In4P3Sb (R3m), (11-20) surface, 8.5 Å film
functional: PET-OMat-S (machine-learned potential)
E_surf: 0.43 J m⁻²

1T-NbS₂, O_S center, 1 in 18
functional: rVV10
substitution energy: -1.91 eV

GeSn (P1̄), V_Ge⁰ center (site 2 of 3), 24-atom cell
functional: r²SCAN
DOS within ~0.4 eV of EF: 0.199 states/eV per atom

(1 0 0)-oriented RuSiY surface (P4/nmm), 6.2 Å film
functional: GGA-PBEsol
calculated VBM–CBM gap: 0.00 eV

(112̄0)-oriented Cd₂CsP₂Rb surface (P3̄m1), 8.8 Å film
functional: GGA-PBEsol
E_vac − E_VBM: 3.51 eV

Hf₆Sb₂V (P31m)
functional: HISS
DOS within ~0.4 eV of EF: 0.538 states/eV per atom

ZrTi7N8 (Cmmm), neutral Ti vacancy (site 2 of 4), 32-atom cell, from the pure elements
functional: GGA-PBEsol
defect formation enthalpy ΔHf: 4.23 eV

(1 0 0)-oriented PbFCl-type CeClO surface (P4/nmm), 6.0 Å film
functional: PBEsol+SOC
magnetic moment: 0.31 μ_B/atom

KCaBr3 (R-3)
functional: GGA-PBEsol
mean atomic volume: 35.3 Å³ per atom

Ga₄InN₆Y (Cm)
functional: GGA-PBEsol
incompressibility: 164 GPa

SSc₂Se (R3m), V_Sc⁰ center (site 2 of 2), 52-atom cell, from the pure elements
functional: SOGGA
remark: doubtful: it includes the strain energy of another functional's geometry
defect formation enthalpy ΔHf: 2.38 eV

(0 1 0)-oriented CuIr₂Si₃Sr₂ surface (Amm2), 6.3 Å film
functional: GGA-PBEsol
E_vac − EF: 3.71 eV